First-principles data

Formula	Space group	System	Theory	Remark	Result
zincblende AsGa	-	vacancy–nitrogen complex (V_As–N_As), defect charge of +3	r²SCAN	such values missed their lab check; one k-point can split like atoms by about 0.3 eV	initial-state As 3d core-level shift (CLS) in binding energy vs. pristine bulk, mean over 2 atoms 3.4 Å from the defect centre 0.80 eV; initial-state As 3d core-level shift (CLS) in binding energy vs. pristine bulk, mean over 2 atoms 4.4 Å from the defect centre 0.55 eV; initial-state As 3d core-level shift (CLS) in binding energy vs. pristine bulk, mean over 4 atoms 5.2 Å from the defect centre 0.48 eV; As 3d binding energy shift relative to defect-free bulk in the initial-state approximation (single atom 5.9 Å from the defect centre) 0.45 eV
CuAu-I ordered InGaAs2	P-4m2	Sc on Ga's site, In and Ga in alternate (001) planes (the real alloy is mostly random), charge 0	r²SCAN	such values missed their lab check; one k-point can split like atoms by about 0.3 eV	initial-state As 3d core-level shift (CLS) in binding energy vs. pristine bulk, mean over 4 atoms 2.6 Å from the defect centre -0.35 eV